1. C40 NbGe₂: PBEsol average volume per atom 15.9 Å^3/atom
2. CrIr2Pd in R-3m, (11-20) surface, 13.4 Å film: r²SCAN N(E) within ~0.2 eV of EF 0.954 states/eV per atom
3. tetragonal Mg₃ZrIr₄ intermetallic in P4/mmm: HSEsol N(E) within ~0.4 eV of EF 0.277 states/eV per atom
4. Y3In3Se5S in Cm: r²SCAN one-third of the trace of the high-frequency dielectric tensor 8.335, directionally averaged long-wavelength refractive index 2.887
5. β-Y₂Si₂O₇ in C2/m, lanthanum on the yttrium site (LaY), 1 of 6 replaced: HSE06 (remark: doubtful: it includes the strain energy of another functional's geometry) ΔE_sub 0.41 eV
6. monoclinic Si₆CGe₅ in Pm, arsenic on the germanium site (AsGe) (site 2 of 5), 1 of 20 replaced: r²SCAN N(E) within ~0.4 eV of EF 0.076 states/eV per atom
7. Sc2ZrS3 in P63/mmc: r²SCAN a-axis lattice constant 3.598 Å, cell length c 18.97 Å
8. (112̄0)-oriented rhombohedral SrBaPBr surface in R3m, film thickness 4.5 Å: MS0 EA 1.57 eV
9. tetragonal hafnium zirconium niobium nitride Hf₂ZrNbN₄ in P4/mmm, neutral vacancy on the nitrogen sublattice (VN) (next to 4 Hf and 2 Zr), 32 atoms per supercell, pure elements as reference: PBEsol (remark: doubtful) formation energy E_f 3.46 eV
10. tetragonal iron rhodium germanide FeRh₂Ge in I4/mmm: PBEsol average volume per atom 13.2 Å^3/atom
11. triclinic copper molybdenum oxide Cu₂Mo₂O₇ in P1̄: CAM-B3LYP theoretical band gap Eg 4.04 eV
12. monoclinic tantalum tungsten molybdenum sulfide TaW₂MoS₈ in Cm, phosphorus on the sulfur site (PS) (site 1 of 8), 1 of 32 replaced: GFN1-xTB (tight binding) N(E) within ~0.4 eV of EF 0.488 states/eV per atom